Calculated properties

Stillinger-Weber (force field) predicts that Hg$_{2}$Zn$_{6}$S$_{7}$Se (P3m1, #156) (+2% biaxial strain in the (11-20) plane) has an energy difference ΔE with respect to the unstrained lattice of 5.898 meV/atom and a mean in-plane stress σ$_{∥}$ (positive = tensile) of 2.060 GPa.
PBE+U predicts that Gd$_{2}$CoNi$_{2}$Si$_{6}$ (P2/m, #10) has a maximum site-projected spin moment of 6.920 μB.